InGaZnO₄ (amorphous), O atom (bonded to 1 In, 1 Ga and 1 Zn at 1.83 to 2.14 Å), defect-free quenched configuration #8 by r2SCAN with semicore states (remark: such values missed their lab check; a learned potential made the glass) => C_Q(¹⁷O) 4.72 MHz